{"formula": "sinoite (disilicon dinitride oxide)", "case": "Sr substitutional on Si", "xc": "DD-RSH-CAM", "remark": "this charge state isn't settled", "distance from the Sr atom to its nearest neighbour, O (charge +4) [Å]": 2.40, "displacement of the Sr atom from the lattice site (charge +4) [Å]": 2.75, "distance from the Sr atom to its nearest neighbour, O (charge +3) [Å]": 2.22, "displacement of the Sr atom from the lattice site (charge +3) [Å]": 2.68, "distance from the Sr atom to its nearest neighbour, O (charge +2) [Å]": 2.24, "displacement of the Sr atom from the lattice site (charge +2) [Å]": 2.49}
{"formula": "the gas-phase reaction BH2(iBu) → BH + isobutane", "xc": "ωB97M-V//PBE0-D3(BJ)", "remark": "not checked against measurements", "activation enthalpy at 298 K (one step) [kJ/mol]": 391.7, "Gibbs energy of activation at 298 K and 1 bar (one step) [kJ/mol]": 391, "Gibbs energy of activation at 500 K and 1 bar (one step) [kJ/mol]": 392, "Gibbs energy of activation at 700 K and 1 bar (one step) [kJ/mol]": 392}